DFT results

1. Sc<sub>2</sub>InN<sub>3</sub> (P-3m1), -1% (10-10) biaxial strain: PET-OMAD-S (machine-learned potential) mean atomic volume 11.4 A^3/atom
2. Hf<sub>2</sub>TiNbN<sub>4</sub> (Cmmm): revTPSS average DOS within approximately ±0.2 eV of the Fermi level 0.396 states/eV per atom
3. Ge<sub>3</sub>S<sub>2</sub>Se (P-3m1): PBE0 (remark: doubtful: the step to a band edge, which was taken from another method's bands, may not hold here) calculated band gap E<sub>g</sub> 0.29 eV
4. ordered YIn<sub>0.5</sub>Ga<sub>0.5</sub>O<sub>3</sub> (P-6m2): DFT-PBEsol formation energy from the elements -2.74 eV atom⁻¹
5. MnFeCo (I4mm): MACE-MPA-0 (machine-learned potential) mean atomic volume 11.2 A^3/atom
6. NiTiCl<sub>6</sub> (R3), -1.5% (0001) biaxial strain: revPBE net spin moment 0.25 μB/atom
7. GeS (germanium monosulfide), nanosheet, at the lattice parameters of GeSe: WC ionization energy 5.15 eV
8. BAs (P63/mmc), -3% biaxial strain in the (0001) plane: r2SCAN+rVV10 lowest Γ-point phonon frequency excluding acoustic modes (imaginary reported as negative) 26.40 cm-1
9. Ti2Ta3N5 (R-3m), at 20 GPa: DFT (r2SCAN) mean atomic volume 9.6 A^3/atom
10. In<sub>2</sub>GaAl<sub>3</sub>N<sub>6</sub> (Cm): PBE+D3 (remark: doubtful) hole conductivity effective mass (directional harmonic mean) 0.588 m_e
11. NbMoN<sub>2</sub> (P3m1): DFT-PBE average DOS within approximately ±0.2 eV of the Fermi level 0.610 states/eV per atom
12. BaVO<sub>3</sub> (Pm-3m): DFT-PBE (remark: doubtful) net spin moment 0.05 μB/atom
13. face-centered cubic ruthenium: DFT (r2SCAN) average DOS within approximately ±0.2 eV of the Fermi level 1.038 states/eV per atom, average Fermi velocity 7.076 10⁵ m/s
14. MgGeN<sub>2</sub> (magnesium germanium nitride) (R3m): DFT (r2SCAN) mean atomic volume 11.9 A^3/atom
15. Na<sub>6</sub>SbPTe<sub>8</sub> (Amm2): PET-OMat-S (machine-learned potential) formation energy from the elements -0.52 eV atom⁻¹
16. Li<sub>2</sub>AgCl<sub>3</sub> (Immm), +2.4% (100) biaxial strain: DFT-PBEsol (remark: without LO-TO splitting) highest-frequency Γ mode without LO–TO splitting 276 cm-1